Computed values

| Crystal | Case | Functional | Remark | Distance of closest approach at 1000 eV [Å] | Distance of closest approach at 3000 eV [Å] |
|---|---|---|---|---|---|
| boron–silver neutral-atom pair in isolation | lowest-energy state found, zero impact parameter, as a function of c.m. collision energy | scalar-relativistic r²SCAN | not checked against measurements | 0.388 | 0.247 |